| formula | space group | case | theory | remark | mean outward shift of the defect site's first shell of neighbours [Å] | largest shift of a host atom [Å] |
|---|---|---|---|---|---|---|
| rhombohedral Bi1 Ni2 Sb1 Sc2 | R3m | neutral Sb on the Sc site (Sb_Sc) (10-fold site), 24-atom supercell | r2SCAN meta-GGA | - | 0.036 | 0.065 |
| GaAl6P3As4 | Imm2 | neutral Ga-on-As antisite (site 4 of 4), 28-atom cell | r2SCAN meta-GGA | - | 0.063 | 0.116 |
| In4Ga3P7 | Cm | neutral Ga vacancy (site 2 of 3), 42-atom cell | r2SCAN meta-GGA | - | -0.116 | 0.482 |
| orthorhombic Ca1 Mo1 N4 Sr2 | Pmn21 | neutral vacant Ca site (Va_Ca), 32-atom supercell | r2SCAN meta-GGA | - | 0.249 | 0.472 |
| HfZr3N2 | P-3m1 | neutral Hf vacancy, 36-atom cell | r2SCAN meta-GGA | - | 0.162 | 0.163 |
| tetragonal B2 Co8 Ni1 Si4 | I-42m | neutral Co on the B site (Co_B), 30-atom supercell | GGA-PBEsol | - | 0.114 | 0.177 |
| V12RuGe3 | Pmmm | neutral Ge-on-V antisite (site 1 of 5), 32-atom cell | r2SCAN meta-GGA | - | 0.023 | 0.118 |
| tetragonal Mg1 Rh3 Ti2 | P4/mmm | neutral vacant Rh site (Va_Rh) (next to 4 Mg, 6 Rh and 4 Ti), 24-atom supercell | r2SCAN meta-GGA | - | -0.025 | 0.139 |
| tetragonal Au12 Cu3 Zn1 | P4/mmm | neutral vacant Cu site (Va_Cu) (site 2 of 2), 32-atom supercell | r2SCAN meta-GGA | - | -0.010 | 0.050 |
| cubic Ni7 Pd1 | Fm-3m | neutral Ni on the Pd site (Ni_Pd), 32-atom supercell | r2SCAN meta-GGA | - | -0.044 | 0.044 |
| tetragonal Co1 Ga10 Ni1 Sc2 | P4/mmm | neutral vacant Ga site (Va_Ga) (next to 8 Ga and 4 Sc), 28-atom supercell | r2SCAN meta-GGA | - | -0.049 | 0.091 |
| Ba2Bi | I4/mmm | neutral Bi vacancy, 30-atom cell | r2SCAN meta-GGA | - | 0.099 | 0.152 |
| monoclinic C4 Nb1 Si3 | Pm | neutral vacant Si site (Va_Si) (site 4 of 6), 32-atom supercell | r2SCAN meta-GGA | - | 0.226 | 0.454 |
| orthorhombic C2 Ge6 Si7 Sn1 | Imm2 | neutral Si on the Ge site (Si_Ge) (site 1 of 3), 32-atom supercell | r2SCAN meta-GGA | - | -0.030 | 0.032 |
| SnSiGe2 | Amm2 | neutral Sn vacancy (next to 4 Ge), 32-atom cell | r2SCAN meta-GGA | doubtful: the cell, or its vacuum, may be too small for this result | 0.179 | 0.772 |
| InGa2Al5N8 | P3m1 | neutral N vacancy (site 7 of 8), 64-atom cell | r2SCAN meta-GGA | - | 0.039 | 0.109 |
| TiNi5Cu2 | I4/mmm | neutral Ni vacancy (next to 8 Ni and 4 Ti), 32-atom cell | r2SCAN meta-GGA | - | -0.028 | 0.088 |
| monoclinic As1 Ga7 P6 | Cm | neutral As on the P site (As_P) (site 6 of 6), 28-atom supercell | r2SCAN meta-GGA | - | 0.060 | 0.067 |
| trigonal C6 Nb2 Si3 W1 | P3m1 | neutral vacant Si site (Va_Si) (site 1 of 3), 48-atom supercell | r2SCAN meta-GGA | - | 0.243 | 0.274 |
| WTiMo2Te8 | P-6m2 | neutral W vacancy, 48-atom cell | r2SCAN+rVV10 | - | -0.053 | 0.155 |
| Y4AuAg3 | P4/mmm | neutral Y-on-Au antisite, 32-atom cell | r2SCAN meta-GGA | - | 0.158 | 0.260 |
| monoclinic C1 Ta1 Ti3 | C2/m | neutral vacant C site (Va_C), 30-atom supercell | r2SCAN meta-GGA | - | 0.014 | 0.079 |
| rhombohedral Sc2 Zn2 Zr3 | R3m | neutral vacant Zn site (Va_Zn) (next to 6 Sc, 3 Zn and 2 Zr), 28-atom supercell | r2SCAN meta-GGA | - | -0.054 | 0.180 |
| Sr2Rh3Pt | R-3m | neutral Rh-on-Pt antisite, 24-atom cell | r2SCAN meta-GGA | - | -0.020 | 0.024 |